Relaxed structures from a DFT study of a regular Si-O bond near the interface of SiO2 on Si0.5Ge0.5(001) strained to Si

They can include metastable forms and reference structures, such as a clean host or a free molecule. Learned potentials proposed many of the starting structures, and made any amorphous part.

A reaction's end (Ge44H8O70Si89), relaxed in HSE06:
211
Lattice="10.8886 0 0 0 10.8886 0 0.5626 0.159 30.5215" pbc="T T T"
O 2.873 8.153 0.148
O 8.374 2.671 0.268
Si 4.414 4.155 0.634
Si 1.704 7.08 0.601
Si 3.942 9.314 0.638
Si 1.331 1.223 0.708
Si 7.285 1.541 0.773
Si 7.516 7.35 0.774
Si 9.155 9.108 0.753
Si 9.447 3.778 0.855
Si 2.814 5.396 1.877
Si 8.316 5.494 2.008
Ge 0.146 8.228 1.973
Ge 5.629 8.224 1.951
Si 2.809 10.863 2.014
Ge 5.72 2.796 2.057
Si 8.282 10.818 2.122
Ge 0.109 2.616 2.176
Ge 4.208 6.766 3.317
Ge 4.213 1.385 3.362
Si 1.539 4.077 3.39
Ge 9.714 6.792 3.436
Si 1.491 9.548 3.443
Si 7.02 4.162 3.477
Si 6.882 9.553 3.489
Ge 9.617 1.262 3.569
Si 2.886 2.764 4.791
Ge 0.174 5.391 4.848
Ge 5.556 5.433 4.838
Si 2.875 8.175 4.751
Si 8.306 8.193 4.797
Si 8.317 2.769 4.856
Ge 0.142 10.805 4.938
Ge 5.528 10.898 4.871
Ge 1.545 1.384 6.228
Ge 6.955 1.401 6.245
Si 4.19 4.083 6.238
Ge 1.564 6.814 6.216
Ge 6.972 6.827 6.226
Si 4.15 9.514 6.221
Si 9.659 4.071 6.256
Si 9.604 9.483 6.279
Si 2.867 5.421 7.638
Si 8.298 5.41 7.619
Ge 0.142 8.165 7.646
Ge 5.57 8.217 7.632
Si 2.834 10.854 7.63
Si 8.279 10.872 7.635
Ge 0.151 2.746 7.663
Ge 5.575 2.774 7.663
Ge 4.166 1.362 9.025
Si 1.543 4.085 9.046
Ge 9.638 6.767 9.04
Si 1.505 9.529 9.047
Si 6.936 9.566 9.043
Ge 9.622 1.35 9.058
Si 6.979 4.101 9.057
Ge 4.193 6.812 9.054
Si 2.863 2.751 10.449
Si 8.287 8.198 10.378
Si 8.296 2.756 10.464
Ge 5.593 5.426 10.463
Ge 11.039 5.384 10.452
Si 2.845 8.209 10.452
Ge 11.012 10.847 10.468
Ge 5.534 10.89 10.454
Ge 6.979 6.86 11.838
Si 9.59 9.488 11.814
Ge 1.535 1.357 11.859
Ge 6.9 1.408 11.868
Si 4.196 4.089 11.853
Si 9.671 4.054 11.865
Ge 1.528 6.792 11.856
Si 4.148 9.569 11.867
Si 8.36 5.468 13.185
Ge 10.95 8.135 13.222
Ge 5.556 8.248 13.229
Si 8.212 10.81 13.164
Ge 11.043 2.708 13.293
Ge 5.523 2.798 13.343
Si 2.903 5.43 13.261
Si 2.812 10.861 13.323
Ge 9.561 1.228 14.549
Si 1.587 4.08 14.644
Si 7.008 4.234 14.581
Si 1.404 9.46 14.625
Ge 9.616 6.78 14.736
Ge 4.214 6.882 14.677
Si 6.924 9.547 14.673
Ge 4.125 1.373 14.781
Si 8.318 2.798 15.825
Ge 5.858 5.708 16.047
Si 10.84 10.691 15.97
Ge 11.131 5.417 16.064
Si 2.739 8.184 16.066
Si 8.251 8.224 16.085
Ge 5.585 10.889 16.131
Si 3.003 2.959 16.198
O 1.013 0.859 16.633
Si 10.029 3.646 17.162
Si 7.14 1.428 17.254
Si 4.315 4.535 17.256
Si 3.993 9.619 17.395
Si 1.852 6.49 17.466
Si 9.656 9.357 17.528
Si 0.743 2.045 17.696
O 2.242 2.677 17.678
O 3.187 5.608 17.68
O 8.404 0.485 17.78
Ge 6.954 7.131 17.77
O 10.795 8.253 18.013
H 3.125 10.59 18.119
H 9.55 4.017 18.504
H 8.783 0.792 18.612
O 6.655 2.12 18.643
O 4.99 4.106 18.669
Si 5.362 8.52 18.89
O 1.345 6.568 19.023
O 11.124 1.319 19.056
O 9.003 9.39 19.073
H 8.118 9.751 19.176
Si 6.264 3.484 19.407
Si 10.868 7.356 19.375
O 7.54 4.478 19.486
O 9.639 6.3 19.507
Si 8.048 6.019 19.68
O 6.029 9.79 19.746
O 4.759 7.517 20.044
Si 10.911 1.246 20.648
O 11.095 8.164 20.75
O 5.8 3.13 20.891
O 9.313 1.137 20.99
Si 5.671 10.372 21.232
O 0.707 10.768 21.185
O 4.704 0.769 21.261
O 0.638 2.585 21.26
O 7.771 6.355 21.257
O 3.232 2.886 21.566
Si 4.572 7.65 21.65
Si 4.715 2.313 21.75
Si 10.959 9.394 21.774
O 7.068 10.83 21.875
O 1.604 4.927 21.964
O 3.059 7.227 22.011
O 4.918 9.188 22.043
Si 8.625 0.188 22.132
Si 1.777 3.311 22.134
O 9.394 9.66 22.109
O 5.553 6.688 22.486
Si 7.046 6.119 22.689
Si 2.359 6.042 22.856
O 6.998 4.556 23.134
O 0.824 9.078 23.158
O 5.244 2.494 23.269
O 8.792 0.891 23.563
O 1.527 2.8 23.639
O 3.512 5.22 23.634
O 7.748 6.955 23.885
O 1.379 6.672 23.967
Si 6.236 3.482 24.088
H 1.976 3.222 24.375
Si 0.7 8.07 24.408
O 10.058 7.774 24.753
O 7.266 2.549 24.904
Si 8.136 1.193 25.001
O 5.369 4.314 25.172
Si 3.963 5.094 25.168
Si 8.63 7.231 25.212
O 7.22 10.809 25.448
O 1.41 8.709 25.691
O 2.78 4.208 25.84
O 4.108 6.553 25.823
O 9.362 1.449 26.017
O 8.788 5.834 26.028
O 7.989 8.375 26.173
O 5.469 8.827 26.22
Si 6.91 9.555 26.435
H 2.87 10.64 26.401
O 0.798 2.685 26.682
Si 4.569 7.659 26.911
Si 2.165 9.457 26.905
Si 10.19 2.238 27.148
Si 2.071 3.564 27.14
O 9.395 3.618 27.487
Si 9.011 5.198 27.499
O 3.252 8.39 27.507
O 3.164 2.624 27.86
O 5.332 4.164 27.929
O 6.93 10.172 27.938
O 5.422 6.845 28.032
O 1.086 9.933 28.018
O 1.654 4.768 28.116
O 10.222 6.032 28.208
O 5.419 1.464 28.271
O 7.634 5.377 28.32
O 10.373 1.179 28.366
Si 4.613 2.837 28.534
Si 6.053 5.463 28.601
Si 6.182 0.235 29.012
Si 0.61 5.531 29.077
Si 11.047 10.756 29.057
O 9.942 9.753 29.699
O 1.432 6.717 29.801
O 5.116 10.224 29.836
H 7.781 7.272 29.867
O 7.267 0.913 29.989
O 4.455 3.152 30.114
O 10.923 4.478 30.143
O 5.79 5.392 30.204
O 1.013 0.327 30.342
H 2.5 2.298 30.269
